According to r²SCAN+rVV10, a gain peak (mostly the Si-O stretch of O bonded to Al and Si) in the infrared difference spectrum (after less before, reacting groups only, field normal to the surface, 20 cm-1 line width) of the step O-SiMe3* + AlMe3 → O-AlMe2* + SiMe4 (earlier: SiMe3(NMe2) binds at O-H and loses NMe2 as HNMe2) on hydroxylated α-cristobalite SiO₂(101) (single silanols, 4.9 OH/nm²) (cell covering 1.6 square nanometres) (remark: such values missed their lab check in r2SCAN+rVV10; the product may have lower forms) has a vibrational frequency in the harmonic approximation of 1105 cm⁻¹.